Calculated properties

Within r2SCAN+rVV10 on rev-vdW-DF2 geometries, an ordered monolayer of the carboxylic acid C8H8O2 (R-COOH → RCOO* + ½ H2, R = benzyl) on bare W(110) (3.54 molecules per nm², 1 per cell) (remark: not checked against measurements) is found to have a ΔE_rxn per molecule (vs uncoated surface + gas, negative if favourable) of -2.83 eV and a bare-substrate work function of 5.02 eV.
Within HSE06 ΔSCF on r2SCAN+rVV10 geometries, a surface Hf atom (bonded to 4 F and 4 O; 2.2 Å below the adsorbate-free surface's top heavy atom) beside intact adsorbed BuSH on fluorinated m-HfO2(-111) slab with 18.3 F atoms per nm² of surface (surface coverage 0.76 nm⁻²) (remark: its lab check passed, but had no case like this; the surface is metastable, as it has a lower form; its calibration, in a metal, may not carry over; a bond of the surface opens; less sure for a transition metal in a compound) is found to have a Hf 4f7/2 binding energy (referenced to the vacuum level of the adsorbate-free surface, calibrated to one measured line) of 24.88 eV.
Within PBEsol ΔSCF on r2SCAN+rVV10 geometries, a surface O atom (bonded to H and Ga, and to Hf of the adsorbate; 0.9 Å below the adsorbate-free surface's top heavy atom) beside intact adsorbed Hf(NEtMe)4 on amorphous InGaZnO4 bearing 6.9 OH groups per square nanometer (surface coverage 0.43 nm⁻²) (remark: its lab check passed, but had no case like this; one small patch, and a learned potential made the glass; the surface is metastable, as it has a lower form; at best metastable, as a reacted form is lower) is found to have an O 1s binding energy (referenced to the vacuum level of the adsorbate-free surface, calibrated to one measured line) of 536.17 eV and an oxygen 1s core-electron binding energy shift (ΔCEBE) from the same level in the substrate of 1.52 eV.
Within ωB97X-D3(BJ), the product complex of the gas-phase ligand exchange Mo((CH3)3CN)2Cl2 + AlH3 → MoH((CH3)3CN)2Cl + AlH2Cl (spin singlet) is found to have a S − S(separated reactants) at 298 K and 1 bar of -170.4 J/(mol K), a length of the additional Mo-Al bond between the two reactants of 2.77 angstrom, an order of the additional molybdenum-aluminum bond between the two reacting species from Mayer analysis of 0.24, a length of the additional Mo-H bond between the two reactants of 1.99 angstrom, an order of the additional molybdenum-hydrogen bond between the two reacting species from Mayer analysis of 0.38 and a length of the additional N-Al bond between the two reactants of 1.94 angstrom.
Within optB86b-vdW on r2SCAN geometries, dissolved Fe in Mo2C (Pbcn) (rich limits set by the pure elements or spontaneous vacancies, ignoring other compounds) (remark: not checked against measurements) is found to have a Q_int (equilibrium, Mo-rich, from the most stable site) of 3.44 eV and a Q_int (equilibrium, C-rich, from the most stable site) of 3.72 eV.
Within DFT-PBEsol, rutile-type TiO2 with 1 In on the Ti sublattice and 1 F on the O sublattice per 16-formula-unit cell (most stable configuration found, fully relaxed cell, monoclinic Cm, parent rutile axes with a ≤ b, monodomain, constant strain, T = 0 K) (remark: the same calculation in r2SCAN+rVV10 missed its lab check; a very soft mode makes the permittivity uncertain along one axis; functionals disagree on how polar it is; the cell is polar, so this may be a frozen ferroelectric's response; undoped rutile TiO2 comes out much too soft) is found to have a smallest principal component of the static permittivity tensor of 123, a principal static dielectric constant ε_2 (ε_1 ≤ ε_2 ≤ ε_3) of 436 and a max. principal static k-value of 1150.
The band of the umbrella of CH3 bonded to O (mixed with the antisymmetric deformation of CH3 bonded to C; antisymmetric deformation of CH3 bonded to O; one mode per cell) at the reacting site after the step Si-H* + Hf(MeCp)2Me(OMe) → Si-Hf(MeCp)2(OMe)* + CH4 on H–Si(100)(2×1) with one Si–H bond per dimer atom (1.2 nm² surface cell) was studied in DFT-PBEsol (remark: the product may have lower forms), where its harmonic vibrational frequency equals 1396 cm-1.
Within rev-vdW-DF2, CH3CC adsorbed on Co/Si-terminated CoSi2(110) (remark: this method missed its lab check) is found to have a formation energy referenced to gas-phase CH4 and H2 of 3.50 eV.
The reaction P-O + HBr → P-Br + H-O of one molecule with one P-O bond in phosphosilicate glass with one P to eight Si (modelled as Si32P4O74) (at one 1.55 Å bond picked as typical, with the attacked P bonded to 4 O, and the leaving O to 1 P and 1 Si at an angle of 152° to the bond) was studied in transition-state theory on r2SCAN+rVV10 (remark: not checked against measurements; the glass is a bond-switching model; rough, as the saddle's unstable mode wasn't resolved; no tunnelling or back reaction), where its log10 of the pre-exponential factor in s⁻¹ at 25 °C, including the zero-point contribution equals 11.1, its lg k at 400 °C (rate constant k in s⁻¹, reactant molecule already beside the bond) equals -6.2, its log10(r/s⁻¹) for the per-bond rate r at 400 °C and an equilibrium gas pressure of 1 bar equals -13.7, its log10 of the pre-exponential factor in s⁻¹ at 400 °C, including the zero-point contribution equals 11.8, its lg k at 900 °C (rate constant k in s⁻¹, reactant molecule already beside the bond) equals 1.7 and its log10(r/s⁻¹) for the per-bond rate r at 900 °C and an equilibrium gas pressure of 1 bar equals -5.9.
A V_Ga-V_Sb pair in gallium(III) antimonide (charge -2, atom: Ga with 4 Sb at 2.64 to 2.68 Å, 4.2 Å from the defect) was studied in DFT-r2SCAN, where its net Bader charge on Ga in the ground state equals 0.28 e and its Bader charge difference Δq of Ga (defective minus pristine crystal) equals -0.03 e.
Within DFT-r2SCAN, an As_Si-C_O pair in alpha-quartz silicon dioxide (total magnetic moment 2 μB for q = +3 and 1 μB for q = +2, metastable configuration at q = +2) (remark: it has rearranged away from the named sites; one charge is never the lowest (negative U); the same atoms are lower as another defect; the spin is unsure; the pair isn't bound at some charges; an unsure charge correction) is found to have a ΔQ (+3/+2) of 3.60 amu^½ Å and a largest single-atom relaxation between charge states +3 and +2 of 0.35 angstrom.
the gas-phase protolysis Cu(hfac)(cod) + CH3OH → Cu(CH3O)(cod) + Hhfac (Hhfac: hexafluoroacetylacetone (enol), cod: 1,5-cyclooctadiene, hfac: hexafluoroacetylacetonate) was studied in collision-limit rate theory on PW6B95-D3(BJ)//ωB97X-D3(BJ) (remark: the same calculation in ωB97M-V missed its lab check on rates; no saddle was found, and the real rate may be far lower), where its log10 of an upper bound on the high-pressure-limit rate coefficient in cm³ molecule⁻¹ s⁻¹ at 100 °C equals -28.7, its log10 of an upper bound on the high-pressure-limit rate coefficient in cm³ molecule⁻¹ s⁻¹ at 200 °C equals -24.3, its log10 of an upper bound on the high-pressure-limit rate coefficient in cm³ molecule⁻¹ s⁻¹ at 300 °C equals -21.4 and its log10 of an upper bound on the high-pressure-limit rate coefficient in cm³ molecule⁻¹ s⁻¹ at 400 °C equals -19.3.